Computed values

At the r²SCAN+D4 level, the (110) surface plane of SbTe₃ in Cmcm, orthorhombic (remark: perhaps lowered by a distortion) shows a surface energy of 0.1 J/m².
According to r²SCAN, the (211) surface plane of B2 MgRh has a surface energy of 1.9 J/m².
According to r²SCAN+rVV10, the (310) surface plane of PtTlSb in F4̄3m, cubic has a surface energy of 0.6 J/m².
At the r²SCAN level, the (101̄3) surface plane of LiLuTe₂ in P3̄m1, trigonal shows a surface energy of 0.4 J/m².
According to r²SCAN, the (311̄) surface plane of Zr₃TaC₄ in C2/m, monoclinic has a surface energy of 1.6 J/m².
According to r²SCAN, the (104) surface plane of Co₃Rh₃Al₂ in P4/mmm, tetragonal has a surface energy of 2.2 J/m².
At the r²SCAN+rVV10 level, the (010) surface plane of AuGaS₂ in Ibam, orthorhombic shows a surface energy of 0.2 J/m².
According to r²SCAN, the (112̄3) surface plane of magnesium metastannate in R3c, rhombohedral (remark: may be polar) has a surface energy of 2.0 J/m².
According to r²SCAN, the (110) surface plane of MgB₂C₂ in Pmc2₁, orthorhombic has a surface energy of 1.5 J/m².
At the r²SCAN level, the (100) surface plane of orthorhombic perovskite neodymium cobaltite (nonmagnetic calculation) shows a surface energy of 1.7 J/m².
At the PBEsol level, the (100) surface of Nb2CoOsSn2 in I-42d (no spin) shows a surface energy of 2.0 J/m².
At the r²SCAN level, the (114) surface plane of Al₃F₁₁ in I4₁/amd, tetragonal (remark: may be polar) shows a surface energy of 1.0 J/m².
At the r²SCAN+rVV10 level, the (110) surface of Ba2Bi in I4/mmm (remark: perhaps lowered by a distortion) shows a surface energy of 0.5 J/m².
At the r²SCAN level, the (213̄0) surface plane of Zr₂Pb in P6₃/mmc, hexagonal shows a surface energy of 1.3 J/m².
At the r²SCAN level, the (112̄0) surface plane of Zr₆CuAu₂ in P6̄2m, hexagonal shows a surface energy of 1.6 J/m².
According to r²SCAN, the (010) surface plane of alpha'-strontium orthosilicate in Pnma, orthorhombic has a surface energy of 0.9 J/m².
At the r²SCAN+rVV10 level, the (001) surface plane of CsLaTe₄ in P4/nbm, tetragonal (remark: may be polar) shows a surface energy of 0.6 J/m².
At the r²SCAN level, the (112) surface plane of Mg₂NiIn₈ in P4/mmm, tetragonal (nonmagnetic calculation) shows a surface energy of 0.5 J/m².
According to r²SCAN, the (110) surface plane of Mg₄TiO₅ in I4/mmm, tetragonal has a surface energy of 1.1 J/m².
According to r²SCAN, the (110) surface plane of tetragonal Ni₁₂P₅ (nonmagnetic calculation) has a surface energy of 1.6 J/m².
According to r²SCAN, the (110) surface plane of Ba₄Nd₂Cu₅TaO₁₄ in P4/mmm, tetragonal has a surface energy of 1.4 J/m².
According to r²SCAN, the (112̄0) surface plane of Mg₁₅Te₄Se₁₁ in P3m1, trigonal has a surface energy of 0.5 J/m².
According to r²SCAN+rVV10, the (102) surface plane of CsSnTe₂ in P4/nmm, tetragonal (remark: perhaps lowered by a distortion) has a surface energy of 0.2 J/m².
According to r²SCAN, the (107) surface plane of Fe₂IrAl₂ in I4/mmm, tetragonal has a surface energy of 2.2 J/m².
At the r²SCAN level, the (101̄0) surface plane of TlLa₇GaAl₇O₂₄ in R3, rhombohedral shows a surface energy of 1.5 J/m².
At the r²SCAN+rVV10 level, the (010) surface of Hg3CdSe4 in Pmn21 shows a surface energy of 0.3 J/m².
At the r²SCAN level, the (210) surface plane of Co₃SiN₄ in Pmn2₁, orthorhombic shows a surface energy of 1.4 J/m².
According to r²SCAN, the (010) surface plane of TiTa₂Fe₂CoAs₃ in Imm2, orthorhombic (nonmagnetic calculation) (remark: may be polar) has a surface energy of 2.3 J/m².
At the r²SCAN+rVV10 level, the (100) surface plane of BaSr₃O₄ in Pm3̄m, cubic shows a surface energy of 0.6 J/m².
At the r²SCAN+rVV10 level, the (101) surface of CsLa3SnTe3 in P21/m shows a surface energy of 0.5 J/m².
At the r²SCAN+rVV10 level, the (100) surface plane of Al₇Sb₂Te₈ in P1, triclinic (remark: perhaps lowered by a distortion) shows a surface energy of 0.6 J/m².
At the r²SCAN level, the (100) surface plane of SrLa₂Ga₂O₇ in Ama2, orthorhombic (remark: may be polar) shows a surface energy of 2.6 J/m².